Relaxed structures from a DFT study of an N vacancy near the interface of SiO2 on the polar faces of GaN

They can include metastable forms and reference structures, such as a clean host or a free molecule. Learned potentials proposed many of the starting structures, and made any amorphous part.

A periodic cell (Ga79H6N74O73Si33, charge +3), relaxed in r2SCAN:
265
Lattice="11.4786 0 0 -0.4415 11.4701 0 0.483 -0.349 25.1699" pbc="T T T"
N 2.263 8.847 0.285
Ga 4.095 9.408 0.421
N 8.461 7.214 0.479
N 4.621 11.206 0.573
N 9.389 4.185 0.683
N 6.256 4.875 0.727
N 3.227 5.745 0.691
N 0.124 6.488 0.675
N 5.423 7.958 0.665
N 1.904 0.456 0.816
N 1.019 3.467 0.83
N 10.722 9.562 0.826
N 7.723 10.348 0.828
N 10.326 1.182 0.889
N 7.215 1.92 0.892
N 4.111 2.734 0.95
Ga 8.023 5.43 1.234
Ga 1.889 7.07 1.181
Ga 10.264 7.733 1.221
Ga 3.715 0.902 1.318
Ga 11.133 4.742 1.32
Ga 4.998 6.182 1.35
Ga 7.194 8.54 1.292
Ga 1.048 10.093 1.257
Ga 6.776 0.113 1.372
Ga 9.001 2.435 1.413
Ga 2.762 4.008 1.412
Ga 0.573 1.701 1.477
Ga 5.888 3.181 1.5
Ga 9.465 10.894 1.479
N 8.073 5.498 3.242
N 1.937 7.061 3.205
N 10.28 7.78 3.225
N 1.052 10.083 3.246
N 6.776 0.112 3.339
N 3.681 0.894 3.318
N 11.165 4.718 3.29
N 4.996 6.242 3.307
N 7.212 8.543 3.266
N 0.606 1.673 3.403
N 8.983 2.441 3.371
N 5.878 3.169 3.422
N 2.771 3.999 3.352
N 9.417 10.853 3.406
Ga 0.108 6.489 3.902
Ga 8.575 7.236 3.947
Ga 1.916 0.389 3.993
Ga 10.313 1.176 4.033
Ga 7.253 1.94 4.023
Ga 4.078 2.74 4.016
Ga 1.008 3.47 3.999
Ga 9.4 4.241 3.964
Ga 6.36 4.942 3.991
Ga 3.224 5.771 3.973
Ga 10.71 9.552 3.951
Ga 7.659 10.316 4.009
Ga 5.092 -0.011 4.133
Ga 5.718 7.775 4.099
Ga 2.014 8.717 4.078
N 1.91 0.38 5.929
N 7.192 1.91 5.945
N 1.012 3.461 5.922
N 9.388 4.247 5.906
N 6.321 4.999 5.927
N 3.247 5.761 5.903
N 0.152 6.523 5.862
N 8.524 7.277 5.897
N 5.457 8.037 5.935
N 2.364 8.825 5.914
N 10.774 9.557 5.893
N 7.655 10.32 5.942
N 10.303 1.163 5.968
N 4.091 2.691 5.951
N 4.567 11.105 5.966
Ga 6.814 0.137 6.641
Ga 3.634 0.917 6.626
Ga 0.602 1.681 6.599
Ga 8.965 2.456 6.566
Ga 5.876 3.21 6.592
Ga 2.754 3.987 6.591
Ga 11.163 4.725 6.555
Ga 8.076 5.503 6.622
Ga 4.991 6.229 6.64
Ga 1.919 7.002 6.563
Ga 10.296 7.789 6.564
Ga 7.247 8.555 6.642
Ga 4.135 9.311 6.603
Ga 1.011 10.108 6.644
Ga 9.443 10.826 6.581
N 3.658 0.9 8.54
N 0.625 1.666 8.538
N 8.938 2.449 8.478
N 5.861 3.224 8.518
N 2.732 4.007 8.514
N 11.159 4.712 8.483
N 1.946 7.044 8.459
N 10.281 7.795 8.498
N 4.146 9.313 8.539
N 9.456 10.805 8.511
N 6.784 0.134 8.56
N 8.049 5.504 8.567
N 5.005 6.268 8.566
N 7.217 8.553 8.568
N 1.034 10.091 8.583
Ga 0.17 6.515 9.042
Ga 10.287 1.171 9.056
Ga 4.067 2.732 9.111
Ga 7.184 1.951 9.179
Ga 0.987 3.455 9.234
Ga 9.392 4.216 9.165
Ga 3.227 5.763 9.228
Ga 8.536 7.273 9.242
Ga 2.358 8.793 9.188
Ga 7.702 10.339 9.223
Ga 4.56 11.127 9.177
Ga 1.919 0.403 9.292
Ga 6.286 4.977 9.287
Ga 5.475 8.026 9.257
Ga 10.76 9.534 9.259
N 10.248 1.181 10.92
N 0.241 6.52 10.894
N 4.002 2.761 10.978
N 7.139 1.956 11.108
N 9.373 4.204 11.091
N 3.239 5.763 11.132
N 2.399 8.798 11.118
N 7.761 10.364 11.149
N 4.55 11.149 11.135
N 0.911 3.427 11.239
N 8.527 7.266 11.196
N 5.498 8.053 11.25
N 1.945 0.41 11.315
N 6.231 4.954 11.275
N 10.803 9.482 11.272
Ga 11.12 4.844 11.65
Ga 4.148 9.345 11.557
Ga 6.82 0.161 11.744
Ga 8.938 2.415 11.705
Ga 10.366 7.585 11.729
Ga 9.555 10.908 11.729
Ga 3.771 1.053 11.799
Ga 0.44 1.566 11.768
Ga 5.735 3.118 11.774
Ga 2.73 3.996 11.834
Ga 8.032 5.447 11.804
Ga 1.909 6.999 11.827
Ga 7.29 8.61 11.925
Ga 1.109 10.034 11.946
Ga 4.927 6.265 12
O 10.629 6.058 13.078
O 10.984 0.343 13.212
O 4.904 2.026 13.22
H 1.683 6.931 13.33
H 2.75 3.933 13.353
O 8.93 1.965 13.453
O 6.199 11.253 13.463
O 8.189 5.306 13.585
O 7.433 8.906 13.71
O 1.473 9.759 13.676
O 4.81 6.394 13.807
Si 9.83 0.922 14.291
Si 9.609 5.579 14.278
Si 7.089 10.324 14.434
O 8.516 11.096 14.748
Si 4.974 2.418 14.834
O 6.063 3.64 14.875
O 3.149 8.071 14.932
O 3.576 10.634 14.93
O 10.155 4.232 14.951
Si 2.398 9.502 14.959
Si 3.934 6.671 15.146
O 3.514 2.89 15.328
O 2.834 5.469 15.323
O 9.638 6.822 15.308
O 10.58 1.674 15.5
O 5.464 1.189 15.744
O 0.989 3.492 15.681
O 6.114 10.218 15.735
Si 2.502 4.005 15.932
Si 10.902 3.205 15.953
O 7.375 5.842 16.046
Si 4.752 11.072 15.97
Si 6.78 4.315 16.175
O 1.543 9.627 16.308
Si 8.519 6.948 16.46
O 4.788 6.789 16.553
O 7.908 3.295 16.71
O 8.179 8.526 16.659
O 10.479 9.896 16.823
O 5.619 4.44 17.306
O 10.355 3.369 17.484
O 2.643 4.08 17.517
Si 0.467 9.615 17.482
Si 9.011 9.663 17.477
O 4.211 10.812 17.471
O 8.09 10.979 17.677
Si 5.263 5.929 17.868
O 9.108 6.486 17.895
Si 8.823 3.207 18.055
O 0.492 8.17 18.239
O 0.856 10.801 18.538
O 6.588 6.424 18.712
O 8.58 1.822 18.836
Si 2.729 4.869 18.902
O 4.047 5.817 18.924
Si 4.859 -0.156 18.992
Si 7.99 0.329 18.981
O 9.39 9.217 19.003
O 6.397 0.304 19.134
O 8.353 4.361 19.106
O 1.429 5.801 19.149
Si 8.122 5.966 19.073
O 3.957 1.168 19.272
Si 0.966 7.302 19.518
O 2.858 3.677 19.972
O 4.017 10.06 19.979
Si 1.153 -0.126 20.058
O 2.247 8.051 20.168
O 1.608 1.41 20.291
Si 3.08 2.115 20.258
O 8.109 11.075 20.336
Si 9.408 10.12 20.351
O 8.583 6.616 20.483
O 10.665 11.119 20.53
O 11.227 7.162 20.607
Si 2.837 9.38 20.857
O 1.66 10.47 21.04
Si 9.773 7.386 21.254
O 9.443 8.961 21.478
O 3.914 2.212 21.655
O 5.347 0.046 22.216
O 3.193 8.907 22.406
Si 4.808 1.475 22.734
O 9.719 6.787 22.814
O 1 7.653 23.432
O 6.066 2.149 23.542
O 4.897 4.342 23.547
O 11.063 4.545 23.516
O 2.318 5.068 23.542
O 7.02 6.549 23.536
O 9.747 2.183 23.637
O 8.36 4.389 23.623
Si 2.156 8.72 23.636
Ga 5.71 10.85 23.639
O 7.888 -0.247 23.722
O 1.127 1.236 23.736
O 4.362 6.821 23.701
Ga 0.725 5.893 23.848
O 8.203 8.626 23.805
O 5.477 9.022 23.765
O 1.552 10.22 23.82
O 3.723 0.975 23.91
Ga 6.614 3.92 23.925
Si 8.566 7.05 23.894
O 9.973 10.59 23.856
Si 9.789 3.734 24.02
Si 3.784 5.335 24.049
Si 5.792 7.467 24.038
Ga 10.868 0.867 24.066
Si 2.304 0.284 24.211
Si 8.49 10.14 24.225
H 7.684 1.546 25.035
H 1.509 3.054 24.976
H 11.137 9.346 24.98
H 4.665 2.405 25.101

A periodic cell (Ga79H6N74O73Si33, charge +3), relaxed in HSE06:
265
Lattice="11.4786 0 0 -0.4415 11.4701 0 0.483 -0.349 25.1699" pbc="T T T"
N 2.281 8.853 0.274
N 8.464 7.233 0.479
Ga 4.104 9.436 0.503
N 5.439 7.991 0.615
N 9.392 4.19 0.675
N 6.261 4.867 0.718
N 3.254 5.757 0.669
N 0.138 6.496 0.674
N 1.928 0.456 0.838
N 1.039 3.481 0.836
N 10.729 9.577 0.834
N 7.72 10.397 0.82
N 10.351 1.207 0.891
N 7.191 1.888 0.887
N 4.111 2.682 0.948
Ga 8.027 5.437 1.227
Ga 1.906 7.076 1.177
Ga 10.278 7.746 1.224
Ga 11.143 4.749 1.322
Ga 5.021 6.203 1.324
Ga 7.2 8.576 1.283
Ga 1.061 10.095 1.272
Ga 8.991 2.436 1.403
Ga 2.792 4.011 1.401
N 4.527 10.958 1.398
Ga 6.763 0.103 1.472
Ga 3.689 0.885 1.489
Ga 0.597 1.715 1.488
Ga 5.883 3.174 1.506
Ga 9.479 10.92 1.482
N 8.083 5.531 3.231
N 1.948 7.099 3.195
N 10.294 7.808 3.223
N 2.785 4.049 3.341
N 11.177 4.75 3.286
N 5.011 6.288 3.283
N 7.226 8.584 3.254
N 1.061 10.117 3.257
N 6.86 0.196 3.42
N 3.637 1.013 3.439
N 0.606 1.707 3.41
N 8.993 2.483 3.36
N 5.883 3.205 3.425
N 9.436 10.883 3.404
Ga 0.122 6.516 3.896
Ga 8.586 7.268 3.936
Ga 5.092 -0.022 4.011
Ga 1.901 0.428 4.034
Ga 10.313 1.214 4.03
Ga 7.271 1.991 4.049
Ga 1.024 3.505 3.993
Ga 9.412 4.273 3.956
Ga 6.367 4.977 3.978
Ga 3.238 5.814 3.96
Ga 10.722 9.583 3.951
Ga 7.685 10.354 4.03
Ga 4.083 2.801 4.056
Ga 5.738 7.811 4.088
Ga 2.019 8.75 4.078
N 1.02 3.492 5.918
N 9.395 4.276 5.9
N 6.327 5.035 5.916
N 3.253 5.795 5.892
N 0.159 6.552 5.856
N 8.53 7.305 5.887
N 5.465 8.067 5.921
N 2.368 8.851 5.91
N 10.777 9.583 5.892
N 4.57 11.121 5.896
N 1.901 0.405 5.956
N 10.306 1.193 5.966
N 7.199 1.958 5.965
N 4.101 2.74 5.981
N 7.669 10.342 5.955
Ga 11.169 4.754 6.547
Ga 6.801 0.165 6.603
Ga 3.654 0.938 6.59
Ga 0.603 1.713 6.603
Ga 8.971 2.488 6.57
Ga 5.884 3.251 6.599
Ga 2.758 4.024 6.593
Ga 8.081 5.532 6.612
Ga 4.997 6.263 6.629
Ga 1.925 7.032 6.557
Ga 10.3 7.815 6.557
Ga 7.252 8.58 6.638
Ga 4.144 9.35 6.581
Ga 1.013 10.129 6.645
Ga 9.45 10.855 6.582
N 6.782 0.158 8.533
N 3.662 0.921 8.516
N 0.625 1.693 8.539
N 8.943 2.475 8.479
N 5.864 3.255 8.523
N 2.73 4.035 8.513
N 11.159 4.738 8.476
N 1.943 7.065 8.454
N 10.281 7.817 8.492
N 4.148 9.336 8.524
N 9.458 10.83 8.51
N 8.05 5.53 8.559
N 5.005 6.292 8.556
N 7.219 8.574 8.563
N 1.033 10.111 8.58
Ga 0.168 6.538 9.037
Ga 10.289 1.195 9.05
Ga 4.067 2.753 9.091
Ga 7.184 1.971 9.162
Ga 0.987 3.483 9.227
Ga 9.392 4.242 9.158
Ga 3.229 5.788 9.218
Ga 8.536 7.296 9.236
Ga 5.475 8.048 9.242
Ga 2.359 8.816 9.173
Ga 7.697 10.366 9.205
Ga 4.563 11.153 9.154
Ga 1.925 0.424 9.272
Ga 6.286 5.005 9.283
Ga 10.761 9.556 9.252
N 10.247 1.2 10.914
N 0.23 6.537 10.892
N 3.996 2.779 10.96
N 7.135 1.973 11.095
N 9.368 4.223 11.083
N 3.238 5.784 11.121
N 2.397 8.818 11.104
N 7.755 10.386 11.135
N 4.545 11.168 11.112
N 0.905 3.446 11.23
N 8.523 7.285 11.194
N 5.492 8.07 11.239
N 1.943 0.425 11.303
N 6.227 4.975 11.273
N 10.799 9.498 11.261
Ga 4.145 9.366 11.522
Ga 11.113 4.86 11.644
Ga 6.812 0.179 11.727
Ga 0.442 1.586 11.741
Ga 8.933 2.432 11.689
Ga 5.728 3.135 11.748
Ga 10.359 7.604 11.718
Ga 9.551 10.925 11.712
Ga 3.766 1.07 11.771
Ga 2.726 4.015 11.815
Ga 8.031 5.465 11.799
Ga 1.906 7.018 11.81
Ga 7.282 8.635 11.909
Ga 1.104 10.047 11.935
Ga 4.919 6.283 11.998
O 10.623 6.057 13.083
O 10.959 0.343 13.199
O 4.878 2.045 13.204
H 2.745 3.953 13.34
H 1.677 6.939 13.318
O 8.929 1.98 13.437
O 6.172 11.277 13.447
O 8.19 5.303 13.578
O 7.395 8.938 13.696
O 1.461 9.73 13.663
O 4.762 6.391 13.81
Si 9.812 0.927 14.272
Si 9.603 5.573 14.279
Si 7.055 10.352 14.419
O 8.482 11.117 14.739
Si 4.935 2.412 14.818
O 6.036 3.615 14.897
O 3.545 10.597 14.936
O 10.137 4.237 14.984
O 3.108 8.041 14.975
Si 2.364 9.472 14.957
Si 3.902 6.648 15.158
O 3.475 2.88 15.315
O 9.606 6.807 15.32
O 2.806 5.447 15.355
O 10.563 1.669 15.486
O 5.401 1.178 15.729
O 0.959 3.482 15.725
O 6.088 10.24 15.728
Si 10.872 3.189 15.967
Si 2.476 3.983 15.954
Si 4.71 11.064 15.965
O 7.359 5.786 16.064
Si 6.754 4.267 16.2
O 1.496 9.611 16.296
Si 8.49 6.9 16.472
O 4.769 6.748 16.564
O 7.866 3.237 16.745
O 8.13 8.472 16.686
O 10.438 9.823 16.817
O 5.599 4.402 17.331
O 10.315 3.313 17.501
O 2.641 4.03 17.54
Si 0.431 9.576 17.47
Si 8.977 9.608 17.476
O 4.161 10.823 17.471
O 8.08 10.936 17.697
Si 5.241 5.891 17.877
O 9.081 6.435 17.905
Si 8.791 3.154 18.079
O 0.496 8.143 18.247
O 0.788 10.783 18.512
O 6.565 6.383 18.726
O 8.546 1.769 18.873
Si 2.721 4.819 18.924
O 4.031 5.776 18.94
Si 4.814 -0.182 18.997
Si 7.953 0.278 18.983
O 9.359 9.175 19.002
O 6.365 0.235 19.12
O 8.328 4.313 19.127
Si 8.096 5.917 19.082
O 1.418 5.754 19.157
O 3.944 1.141 19.349
Si 0.948 7.253 19.517
Si 1.092 -0.148 20.029
O 2.857 3.638 20.009
O 3.968 10.011 19.965
O 2.217 7.991 20.2
O 1.561 1.378 20.279
Si 3.036 2.076 20.319
Si 9.375 10.076 20.341
O 8.023 10.98 20.36
O 8.557 6.578 20.486
O 10.596 11.114 20.495
O 11.196 7.119 20.589
Si 2.776 9.347 20.845
O 1.586 10.421 20.997
Si 9.753 7.344 21.248
O 9.421 8.924 21.465
O 3.78 2.129 21.773
O 5.467 0.172 21.868
O 3.184 8.957 22.402
Si 4.84 1.404 22.719
Ga 6.052 10.557 22.728
O 9.709 6.779 22.812
O 1.037 7.634 23.413
O 6.033 2.153 23.519
O 4.95 4.424 23.5
O 11.069 4.567 23.517
O 2.356 5.083 23.53
O 7.038 6.607 23.509
O 7.88 -0.298 23.607
O 9.83 2.19 23.623
O 8.364 4.354 23.61
O 4.368 6.883 23.686
Si 2.169 8.712 23.656
O 5.552 9.098 23.703
O 1.256 1.235 23.764
O 8.258 8.662 23.811
O 3.903 0.648 23.881
Ga 6.62 3.907 23.914
Ga 0.758 5.886 23.854
Si 8.579 7.08 23.901
O 1.511 10.187 23.851
O 9.987 10.646 23.878
Si 9.806 3.739 24.015
Si 3.818 5.375 24.03
Si 5.806 7.514 24.019
Ga 10.972 0.901 24.08
Si 2.386 0.223 24.238
Si 8.515 10.177 24.244
H 7.627 1.497 25.034
H 1.53 3.056 24.985
H 11.159 9.367 24.99
H 4.685 2.296 25.103

A periodic cell (Ga79H6N74O73Si33, charge +2, net moment 1 μB), relaxed in HSE06:
265
Lattice="11.4786 0 0 -0.4415 11.4701 0 0.483 -0.349 25.1699" pbc="T T T"
N 2.279 8.852 0.288
N 8.461 7.24 0.487
Ga 4.097 9.429 0.536
N 5.436 7.999 0.611
N 9.392 4.197 0.686
N 6.258 4.878 0.726
N 3.25 5.759 0.678
N 0.136 6.5 0.69
N 1.927 0.46 0.841
N 1.034 3.485 0.847
N 10.736 9.579 0.845
N 7.729 10.402 0.821
N 10.349 1.21 0.904
N 7.198 1.906 0.896
N 4.11 2.695 0.955
Ga 8.024 5.444 1.244
Ga 1.904 7.076 1.21
Ga 10.275 7.751 1.248
N 4.548 11.029 1.22
Ga 11.141 4.755 1.345
Ga 5.014 6.213 1.344
Ga 7.194 8.585 1.303
Ga 1.066 10.098 1.301
Ga 8.992 2.442 1.421
Ga 2.79 4.013 1.415
Ga 6.764 0.114 1.463
Ga 3.697 0.89 1.484
Ga 0.598 1.716 1.499
Ga 5.882 3.184 1.521
Ga 9.483 10.918 1.498
N 8.077 5.53 3.238
N 1.942 7.1 3.211
N 10.273 7.805 3.235
N 11.174 4.756 3.303
N 5.004 6.303 3.292
N 7.191 8.584 3.263
N 1.084 10.096 3.272
N 6.825 0.17 3.416
N 3.661 0.965 3.437
N 0.606 1.701 3.418
N 8.98 2.474 3.375
N 5.882 3.218 3.434
N 2.788 4.027 3.351
N 9.447 10.871 3.416
Ga 0.133 6.543 3.904
Ga 8.538 7.282 3.939
Ga 1.91 0.413 4.026
Ga 10.31 1.205 4.034
Ga 7.239 1.968 4.046
Ga 1.021 3.503 3.998
Ga 9.402 4.274 3.96
Ga 6.348 5.014 3.983
Ga 3.235 5.806 3.953
Ga 5.536 7.984 4.027
Ga 2.268 8.806 4.02
Ga 10.76 9.566 3.955
Ga 7.679 10.346 4.02
Ga 4.612 11.275 4.01
Ga 4.094 2.761 4.052
N 1.017 3.488 5.924
N 9.39 4.274 5.906
N 6.323 5.032 5.922
N 3.248 5.792 5.891
N 0.153 6.549 5.865
N 8.525 7.304 5.893
N 5.456 8.068 5.934
N 2.37 8.851 5.924
N 10.774 9.58 5.899
N 4.568 11.119 5.936
N 1.902 0.402 5.955
N 10.303 1.19 5.972
N 7.195 1.952 5.966
N 4.097 2.733 5.982
N 7.664 10.341 5.953
Ga 11.165 4.755 6.542
Ga 1.922 7.043 6.54
Ga 6.794 0.16 6.6
Ga 3.658 0.93 6.587
Ga 0.604 1.706 6.595
Ga 8.965 2.484 6.562
Ga 5.88 3.249 6.59
Ga 2.759 4.024 6.583
Ga 8.074 5.533 6.606
Ga 4.998 6.275 6.61
Ga 10.293 7.813 6.55
Ga 7.233 8.572 6.619
Ga 4.138 9.342 6.599
Ga 1.021 10.114 6.624
Ga 9.445 10.847 6.573
N 1.941 7.062 8.449
N 6.782 0.157 8.538
N 3.658 0.92 8.521
N 0.622 1.69 8.538
N 8.94 2.473 8.478
N 5.861 3.252 8.521
N 2.729 4.033 8.51
N 11.155 4.735 8.477
N 10.278 7.815 8.493
N 9.454 10.828 8.509
N 8.047 5.528 8.56
N 5.002 6.289 8.551
N 7.216 8.573 8.559
N 4.145 9.334 8.552
N 1.031 10.108 8.575
Ga 10.285 1.192 9.041
Ga 0.168 6.536 9.027
Ga 4.063 2.751 9.083
Ga 9.388 4.24 9.149
Ga 4.562 11.152 9.149
Ga 7.181 1.968 9.154
Ga 0.986 3.481 9.213
Ga 3.227 5.788 9.205
Ga 8.531 7.296 9.225
Ga 5.475 8.043 9.235
Ga 2.352 8.812 9.167
Ga 10.759 9.555 9.237
Ga 7.693 10.361 9.196
Ga 1.922 0.417 9.258
Ga 6.281 5.004 9.27
N 10.244 1.198 10.91
N 0.228 6.535 10.887
N 3.994 2.777 10.957
N 7.133 1.971 11.093
N 9.365 4.22 11.08
N 3.236 5.782 11.116
N 2.389 8.815 11.104
N 7.752 10.384 11.133
N 4.543 11.167 11.115
N 0.904 3.445 11.222
N 8.52 7.284 11.192
N 5.491 8.066 11.24
N 1.939 0.422 11.301
N 6.224 4.973 11.269
N 10.797 9.497 11.256
Ga 4.141 9.361 11.502
Ga 11.111 4.858 11.632
Ga 6.808 0.176 11.721
Ga 0.442 1.587 11.722
Ga 8.931 2.43 11.683
Ga 5.726 3.134 11.737
Ga 10.357 7.606 11.7
Ga 9.548 10.922 11.701
Ga 3.761 1.067 11.759
Ga 2.724 4.015 11.806
Ga 8.028 5.463 11.79
Ga 1.903 7.015 11.802
Ga 7.278 8.634 11.904
Ga 1.101 10.045 11.929
Ga 4.917 6.282 11.987
O 10.626 6.048 13.08
O 10.952 0.333 13.197
O 4.874 2.049 13.203
H 2.735 3.953 13.332
H 1.678 6.935 13.312
O 6.621 -0.172 13.449
O 8.934 1.985 13.435
O 8.187 5.305 13.574
O 7.389 8.946 13.694
O 1.457 9.734 13.664
O 4.762 6.386 13.806
Si 9.812 0.926 14.265
Si 9.602 5.572 14.27
Si 7.054 10.361 14.415
O 8.479 11.123 14.749
Si 4.932 2.413 14.813
O 6.034 3.617 14.898
O 3.539 10.604 14.941
O 10.129 4.24 14.99
O 3.115 8.047 14.97
Si 2.363 9.474 14.952
Si 3.904 6.65 15.15
O 3.474 2.886 15.315
O 9.604 6.808 15.313
O 2.803 5.454 15.353
O 10.566 1.669 15.481
O 5.395 1.183 15.733
O 0.956 3.488 15.723
O 6.085 10.245 15.725
Si 2.473 3.989 15.948
Si 10.87 3.189 15.962
Si 4.707 11.068 15.966
O 7.357 5.789 16.062
Si 6.753 4.27 16.198
O 1.498 9.602 16.295
Si 8.491 6.902 16.465
O 4.769 6.748 16.559
O 7.866 3.24 16.743
O 8.133 8.474 16.683
O 10.442 9.825 16.817
O 5.601 4.404 17.332
O 10.315 3.311 17.499
O 2.64 4.038 17.534
Si 0.435 9.577 17.472
Si 8.979 9.611 17.474
O 4.165 10.82 17.473
O 8.082 10.94 17.693
Si 5.242 5.895 17.874
O 9.081 6.436 17.899
Si 8.791 3.157 18.077
O 0.495 8.146 18.254
O 0.796 10.787 18.507
O 6.567 6.387 18.722
O 8.543 1.772 18.869
Si 2.721 4.823 18.92
O 4.031 5.781 18.936
Si 4.817 -0.185 19.001
Si 7.956 0.278 18.982
O 9.358 9.176 18.998
O 6.369 0.232 19.119
O 8.33 4.317 19.123
Si 8.099 5.922 19.08
O 1.418 5.758 19.154
O 3.949 1.142 19.341
Si 0.948 7.255 19.524
Si 1.1 -0.147 20.026
O 2.857 3.639 19.998
O 3.968 10.01 19.969
O 2.221 7.991 20.2
O 1.57 1.379 20.276
Si 3.046 2.078 20.317
Si 9.38 10.077 20.338
O 8.033 10.985 20.354
O 8.561 6.584 20.481
O 10.602 11.117 20.483
O 11.196 7.115 20.591
Si 2.779 9.344 20.857
O 1.587 10.419 20.993
Si 9.755 7.343 21.258
O 9.433 8.926 21.461
O 3.799 2.144 21.759
O 5.469 0.176 21.881
O 3.181 8.953 22.408
Si 4.843 1.416 22.725
O 9.701 6.778 22.814
Ga 6.05 10.568 22.759
O 1.043 7.634 23.42
O 6.04 2.162 23.517
O 4.945 4.424 23.508
O 11.064 4.581 23.525
O 2.354 5.079 23.537
O 7.042 6.605 23.519
O 7.898 -0.29 23.606
O 9.839 2.2 23.627
O 8.363 4.351 23.616
O 5.568 9.074 23.648
O 4.364 6.879 23.692
Si 2.174 8.713 23.675
O 1.249 1.235 23.765
O 8.273 8.667 23.807
O 1.521 10.192 23.848
O 3.886 0.679 23.872
Ga 6.618 3.918 23.937
Ga 0.762 5.888 23.883
Si 8.578 7.084 23.915
O 9.995 10.65 23.877
Si 9.807 3.746 24.03
Si 3.814 5.374 24.046
Si 5.803 7.513 24.017
Ga 10.969 0.906 24.1
Si 2.382 0.229 24.246
Si 8.525 10.18 24.25
H 7.633 1.516 25.044
H 1.525 3.063 24.996
H 11.17 9.368 25.002
H 4.681 2.305 25.11
